{"formula": "Co", "sg": "No. 194", "case": "ledge along [-12-10] on the (10-10)-oriented surface, 10-fold coordinated Co atom (cutoff 2.92 Å) on the unreconstructed (20-21) vicinal surface, monolayer-high steps, 7.9 Å wide terraces with closely spaced top two planes, PBEsol minimum-energy edge termination with 8-fold coordinated Co as its least coordinated atom", "xc": "PBEsol", "displacement u⊥ from the bulk lattice site (normal to the vicinal plane, positive outwards) [angstrom]": 0.04, "average bond length change relative to bulk [%]": -0.1, "εd − EF (occupied states only) [eV]": -2.10, "site-resolved magnetic moment [Bohr magnetons]": 1.66}